rutile-based superlattice of TiO2 and GeO2 layered parallel to the (101) plane, stress-free stack of alternating 1- and 3-cation-plane slabs, P21/c, ideal rutile coordinate system, evaluated for one domain at 0 K and constant strain by DFT (LDA) (remark: the same calculation in r2SCAN+rVV10 missed its lab check; undoped rutile TiO2 comes out much too soft) => lowest principal static permittivity 16.8, middle principal static permittivity 108, highest principal static permittivity 109